Computed values

Calculations on C7H8N2O2 [P-1] with r2SCAN+rVV10 shifted to the HSE06 gap yield a theoretical optical absorption onset relative to E_g of 0.37 eV, a direct absorption onset at α = 10 μm⁻¹ of 3.70 eV, a linear absorption coefficient (direct transitions, 589 nm) of 0.00 per μm and an ideal solar cell efficiency for a 0.5 μm thick absorber with direct absorption only of 0.5 %.

With HSE06 hybrid DFT, we obtain for BaMn(PO4)F2 [P21/c] a theoretical lowest direct bandgap of 3.32 eV.

Calculations on yttrium scandium selenide (Y2ScSe3) [Immm] with r2SCAN meta-GGA yield a stiffness matrix element C44 of 19.7 GPa, a stiffness matrix element C55 of 89.6 GPa and a stiffness matrix element C66 of 20.7 GPa.

Calculations on zirconium platinum gallium antimonide (Zr2Pt2GaSb) [I-42d] with r2SCAN meta-GGA yield a bulk/shear modulus ratio of 2.25, a P-wave velocity V_P of 4.78 km s⁻¹, a shear sound velocity of 2.52 km s⁻¹, an average speed of sound of 2.82 km s⁻¹, a Debye temperature T_D of 306 K and an amorphous limit of the lattice thermal conductivity of 0.72 W/m-K.

With r2SCAN+rVV10, we obtain for rubidium potassium cadmium chloride (RbKCdCl4) [I4mm] a Rb-site V_zz of -2.04 ×10²¹ V/m², a quadrupole asymmetry parameter for rubidium of 0.00, a magnitude of C_Q(Rb) of 6.57 MHz, a highest-frequency Rb NQR line of 3.28 MHz, a K-site V_zz of -0.71 ×10²¹ V/m² and a quadrupole asymmetry parameter for potassium of 0.00.

Calculations on Na2Y2O(BO3)2 [P21/c] with r2SCAN shifted to the HSE06 gap yield a static index of refraction (electronic only) of 1.73, a high-frequency dielectric constant of 3.01, a 589 nm refractive index of 1.75, a zero-frequency electronic birefringence Δn(0) of 0.029, a birefringence at 589 nm of 0.030 and an Abbe number (ν_d) of 57.

With r2SCAN meta-GGA, we obtain for uranium titanium germanide (U3TiGe5) [P63/mcm] a (ρλ)_max (worst transport axis) of 34.9 ×10⁻¹⁶ Ω m² and a spin polarization of the current of -13 %.

With r2SCAN meta-GGA, we obtain for intermetallic BaMgAg2Au [Imm2] a Ba 5p orbital occupancy per atom of 6.0, a DOS-weighted average of E − E_F over occupied Ba 5p states of -13.88 eV, an Ag 4d orbital occupancy per atom of 9.9, a DOS-weighted average of E − E_F over occupied Ag 4d states of -4.91 eV, an Au 5d orbital occupancy per atom of 9.8 and a DOS-weighted average of E − E_F over occupied Au 5d states of -4.69 eV.